Calculated properties

4H-SiC (P63mc), interstitial C next to interstitial H, 4H polytype, charge +1, on the C site with 4 Si at 1.88 to 1.90 Å; DFT-r2SCAN (remark: such values missed their lab check); initial-state C 1s binding-energy shift from the perfect crystal (one atom 0.5 Å from the defect's centre): 1.12 eV; initial-state C 1s binding-energy shift from the perfect crystal (one atom 1.6 Å from the defect's centre): 1.73 eV; initial-state C 1s binding-energy shift from the perfect crystal (mean over 2 atoms 2.3 Å from the defect's centre): 0.42 eV; initial-state C 1s binding-energy shift from the perfect crystal (mean over 2 atoms 2.7 Å from the defect's centre): 0.55 eV; initial-state C 1s binding-energy shift from the perfect crystal (one atom 3.2 Å from the defect's centre): 0.40 eV; initial-state C 1s binding-energy shift from the perfect crystal (one atom 3.3 Å from the defect's centre, the lower in value of 2 sorts there): 0.45 eV
diamond (carbon), O–Al complex (O_C–Al_C), in the q = +1 charge state; DFT-r2SCAN (remark: such values missed their lab check); initial-state C 1s binding-energy shift from the perfect crystal (mean over 3 atoms 2.0 Å from the defect's centre): 3.20 eV; initial-state C 1s binding-energy shift from the perfect crystal (mean over 3 atoms 2.2 Å from the defect's centre): -1.56 eV; initial-state C 1s binding-energy shift from the perfect crystal (mean over 5 atoms 2.6 Å from the defect's centre): 1.23 eV; initial-state C 1s binding-energy shift from the perfect crystal (mean over 3 atoms 3.1 Å from the defect's centre): 1.23 eV